Simulation summary

According to PBEsol, ordered KSnSe2.5S0.5 (space group P1) (remark: doubtful) has an average electronic part of the relative permittivity of 6.829 and a static refractive index n(0) averaged over directions of 2.613. According to PBEsol, K4ZnSb2 (space group R-3m) (+2% biaxial strain in the (10-10) plane, other dimensions held) has a wavenumber of the lowest-lying optical phonon at the Brillouin zone centre (negative if imaginary) of 26.43 cm^-1. According to r²SCAN, In2GaSb3 (space group P3m1) has a wavenumber of the lowest-lying optical phonon at the Brillouin zone centre (negative if imaginary) of 32.63 cm^-1, a mean phonon thermal conductivity κph at a temperature of 300 K of 12.82 W/m-K, a basal-plane (⊥ c) lattice thermal conductivity at room temperature of 13.19 W/m-K, a κL,c(300 K) of 12.08 W/m-K and a Tr(κL)/3 at room temperature with zero isotopic mass variance of 12.93 W/m-K. At the r²SCAN level, YTiWIr2 (space group I-4m2) shows a density of 12.13 g/cm³, an average distance from each atom to its closest neighbor of 2.676 Å, a lattice parameter a of 4.312 Å, a cell parameter along the c axis of 10.38 Å and an average distance from the W site to its 4 nearest neighbors of 2.516 Å.